Computed values

Within r2SCAN+rVV10, Sr2YZrAs4 (P2/m) is found to have a modulus of rigidity of 36.2 GPa, an elastic modulus (E) of 91.9 GPa, a Poisson's ratio ν of 0.27, a crystal density of 5.21 g/cm³, a hydrostatic bulk modulus of 66.8 GPa and an elastic anisotropy index Aᵁ of 1.5.
Within r2SCAN+U, orthorhombic MnVF₄ (Cmmm) is found to have a magnetic moment per atom of 0.33 μB/atom.
Within r2SCAN+U shifted to the HSE06 gap, monoclinic SrCr(AsO₄)₂ (C2/m) is found to have a calculated E_onset − E_g of 0.10 eV, an optical absorption edge at 10 μm⁻¹ (direct transitions only) of 2.92 eV, a direct absorption coefficient at 589 nm of 0.00 per μm and a photovoltaic efficiency limit of a 0.5 μm film from direct optical transitions of 11.2 %.
La3Al2VO9 (C2/m) was studied in r2SCAN+U, where its Néel temperature equals 18 K, its magnetic transition temperature (MFA) equals 32 K, its Weiss temperature equals -33 K, its bandwidth of the spin-wave dispersion equals 8.4 meV, its maximum magnon velocity equals 5.8 km s⁻¹ and its minimum magnon velocity v_min equals 1.1 km s⁻¹.
Within r²SCAN, C14 HfFe2 (P63/mmc) is found to have a C_abs/V of a small sphere in water (400–700 nm) of 12 μm²/μm³ and a C_abs/V of a small sphere in water (700–1350 nm) of 3.7 μm²/μm³.
As measured, PbI2 (P-3m1) has a band gap of 2.3 eV. 12R-plumbous iodide was studied in HSE06, where its calculated band gap equals 2.94 eV.
orthorhombic HfZrCo₂Zn (Imm2) was studied in r²SCAN, where its ρ × λ (worst axis) equals 29.8 ×10⁻¹⁶ Ω m².
tetragonal SrCa₂Ti₂O₇ (I4/mmm) was studied in r2SCAN shifted to the HSE06 gap, where its n_⊥c (λ = 589 nm) equals 2.17 and its refractive index at 589 nm for light polarized along c equals 2.22.
Within r²SCAN, La2BiNF (I-4m2) is found to have a calculated E_g^SOC of 0.00 eV.
Within r2SCAN+rVV10, monoclinic Rb₂Li₂PuTe₄ (C2/m) is found to have an effective electron mass at 5° to the a direction of 2.9 m_e, a m_e* along b of 10 m_e and an electron effective mass in a direction tilted 5 degrees from the perpendicular to the ab plane of 20 m_e.
Within r2SCAN+rVV10, orthorhombic C₇H₆Cl₃NO₃ (P2₁2₁2₁) is found to have a 2p orbital population per N atom (occupied states) of 3.4, an occupied N 2p band centre relative to the VBM of -4.50 eV, a 3p orbital population per Cl atom (occupied states) of 5.0 and an occupied Cl 3p band centre relative to the VBM of -2.79 eV.
Within r²SCAN, rhombohedral Ca₂NiPd₃ (R-3m) is found to have a logarithmic derivative of the magnetic moment with respect to volume of 6.65 and a hydrostatic bulk modulus of 103 GPa.
Within r²SCAN, monoclinic BaBeSiO₄ (Cm) is found to have an energy spacing of the two uppermost valence bands of 0.04 eV.
Within r²SCAN, tetragonal TiTa₄Mn₅ (P4/mmm) is found to have a minimum Ta–Mn interatomic distance of 2.60 angstrom and a minimum Ti–Mn interatomic distance of 2.62 angstrom.
Within r2SCAN+U+rVV10, TlCoFe2Br8 (P1) is found to have an n-type DOS effective mass of 8.8 m_e, a conduction-band effective DOS at 300 K of 6.5e+20 per cm³, an energy difference from the first conduction band to the next with the same spin of 0.06 eV, a separation between the spin-up and spin-down conduction band minima of 0.99 eV, an effective mass (holes) of 8.3 m_e and a density-of-states mass m_d* for holes of 5.0 m_e.
cubic NaCu₃TiTe₄ (P-43m) was studied in r2SCAN+rVV10, where its E_above_hull equals 62 meV/atom, its crystal binding energy relative to isolated atoms equals 3.62 eV atom⁻¹, its crystal density equals 5.33 g/cm³ and its DFT+SOC formation energy equals -0.452 eV atom⁻¹.
Within r²SCAN, tetragonal Sr₄ScIn₅ (P4/mmm) is found to have a formation enthalpy of -0.52 eV atom⁻¹.
Rb2MgPu2S6 (C2/m) was studied in r2SCAN+rVV10, where its conduction-band effective mass equals 14.00 m_e.
GaGeAsS (P3m1) was studied in r2SCAN+rVV10, where its calculated V(∂E_g^dir/∂V) equals 4.30 eV and its hydrostatic bulk modulus equals 25.0 GPa.
ScAu4Zn2Al (R-3m) was studied in r²SCAN, where its density of states at the Fermi level with spin-orbit coupling equals 0.34 per eV per atom.
chalcopyrite CGSe (I-42d) was studied in r²SCAN, where its electric field gradient (EFG) V_zz at copper nuclei equals 0.69 ×10²¹ V/m², its asymmetry parameter of the electric field gradient at Cu equals 0.00, its unsigned quadrupole coupling constant (QCC) of Cu equals 3.70 MHz, its position of the highest-frequency peak in the copper NQR spectrum equals 1.85 MHz, its electric field gradient (EFG) V_zz at gallium nuclei equals -0.26 ×10²¹ V/m² and its asymmetry parameter of the electric field gradient at Ga equals 0.00.
tetragonal TaFePt₆ (P4/mmm) was studied in r²SCAN, where its absolute value of the spin moment μ_S at the Fe site (SOC included) equals 3.57 μ_B.
Within r²SCAN, orthorhombic CrFeIr₂ (Pmm2) is found to have an absolute value of the spin moment μ_S at the Cr site (SOC included) of 2.49 μ_B and an absolute value of the spin moment μ_S at the Fe site (SOC included) of 3.01 μ_B.
tetragonal Ni₅ZnSb (P4/mmm) was studied in r²SCAN, where its 3d orbital population per Ni atom (occupied states) equals 8.9, its centroid of the occupied Ni 3d PDOS (E_F = 0) equals -1.81 eV, its 3d orbital population per Zn atom (occupied states) equals 10, its centroid of the occupied Zn 3d PDOS (E_F = 0) equals -7.19 eV, its 5s orbital population per Sb atom (occupied states) equals 1.6 and its centroid of the occupied Sb 5s PDOS (E_F = 0) equals -10.29 eV.